DFT results

* tetragonal TiMnRhGa (I-4m2, no. 119): r2SCAN shear modulus of elasticity 47.3 GPa, E-modulus 129 GPa, Poisson's ratio σ 0.36, volumetric mass density 8.00 g cm⁻³, bulk modulus 154 GPa, elastic anisotropy (universal index) 10